Q: What does r2SCAN meta-GGA give for augelite Al<sub>2</sub>(PO<sub>4</sub>)(OH)<sub>3</sub>?
A: The m*<sub>h</sub>,b is 2.1 m_0, the hole eff. mass (8° from a) is 3.9 m_0 and the valence-band hole effective mass at an angle of 8° to the reciprocal axis c* is 25 m_0.